First-principles data

With r2SCAN+U, we obtain for Ba3FeO5 in Fmmm (remark: the magnetic order is undecided) a magnetic moment of 0.44 μ_B/atom.
Calculations on Ag2KCs2Cl5 in Immm, orthorhombic with r2SCAN+rVV10 yield a magnetic moment of 0.00 μ_B/atom.
With r2SCAN meta-GGA, we obtain for V2TaB4S in P-6m2, hexagonal a magnetic moment of 0.00 μ_B/atom.
Calculations on TaFe2NiO6 in P1, triclinic with r2SCAN meta-GGA yield a magnetic moment of 0.70 μ_B/atom.
Calculations on Ag3TeBr in R3, rhombohedral with r2SCAN+rVV10 yield a magnetic moment of 0.00 μ_B/atom.
Calculations on Co2FeMn in P4/mmm, tetragonal with r2SCAN meta-GGA yield a magnetic moment of 2.27 μ_B/atom.
With r2SCAN+U+rVV10, we obtain for CrCl in Cmcm, orthorhombic a magnetic moment of 0.00 μ_B/atom.
With r2SCAN meta-GGA, we obtain for BaYO4B in P-6, hexagonal a magnetic moment of 0.00 μ_B/atom.
Calculations on RuPb2H6 in Fm-3m with r2SCANh yield a magnetic moment of 0.00 μ_B/atom.
Calculations on LiCuMnF6 in P42nm with r2SCAN meta-GGA yield a magnetic moment of 0.00 μ_B/atom.
With HSE06 hybrid DFT, we obtain for CrO in R-3m, rhombohedral a magnetic moment of 0.00 μ_B/atom.
Calculations on V2CH in Pbcn with r2SCAN meta-GGA yield a magnetic moment of 0.00 μ_B/atom.
With r2SCAN meta-GGA, we obtain for AgRb2C3 in R3m, rhombohedral a magnetic moment of 0.00 μ_B/atom.
With HSEsol, we obtain for CdRbP in P6_3/mmc, hexagonal a magnetic moment of 0.00 μ_B/atom.
With r2SCAN meta-GGA, we obtain for Zr2Ga3 in Fdd2 a magnetic moment of 0.00 μ_B/atom.
Calculations on TiMn4O6 in I-4, tetragonal with r2SCAN+U yield a magnetic moment of 0.00 μ_B/atom.
Calculations on NaPbTiRuO6 in Cm with r2SCAN+rVV10 yield a magnetic moment of 0.00 μ_B/atom.
Calculations on Os2SbAsTe2 in P-1, triclinic with r2SCAN meta-GGA yield a magnetic moment of 0.00 μ_B/atom.
Calculations on V2Ta2Na2O11 in R-3m, rhombohedral with r2SCAN+U yield a magnetic moment of 0.00 μ_B/atom.
Calculations on rhodarsenide (Rh2As) with GGA-PBE yield a magnetic moment of 0.00 μ_B/atom.
With r2SCAN+D4, we obtain for SbTeF in Amm2, orthorhombic a magnetic moment of 0.00 μ_B/atom.
With HSE06 hybrid DFT, we obtain for TaNaB2O6 in Pmn2_1, orthorhombic a magnetic moment of 0.00 μ_B/atom.
With r2SCAN meta-GGA, we obtain for PrMn2As3O12 in C2/c, monoclinic (remark: 4f moments left out) a magnetic moment of 0.44 μ_B/atom.
With r2SCAN meta-GGA, we obtain for BaThO3 in I4/mcm a magnetic moment of 0.00 μ_B/atom.
Calculations on B2 IrLu with GGA-PBE yield a magnetic moment of 0.00 μ_B/atom.
Calculations on HgLiBr3 in Pnma, orthorhombic with r2SCAN+rVV10 yield a magnetic moment of 0.00 μ_B/atom.
With r2SCAN meta-GGA, we obtain for Co3La in P6_3/mmc, hexagonal a magnetic moment of 0.00 μ_B/atom.
Calculations on NaC7 in P2/m, monoclinic with r2SCAN+rVV10 yield a magnetic moment of 0.00 μ_B/atom.
Calculations on Hf4Sc2O11 in P1, triclinic with GGA-PBE yield a magnetic moment of 0.00 μ_B/atom.
Calculations on MoAlCl6 in P2/c, monoclinic with r2SCAN+rVV10 yield a magnetic moment of 0.00 μ_B/atom.
With GGA-PBE, we obtain for Mn2Rh2N in I4/mmm a magnetic moment of 0.00 μ_B/atom.
With r2SCAN+rVV10, we obtain for H6O2LiAlF6 in P-3m1, trigonal a magnetic moment of 0.00 μ_B/atom.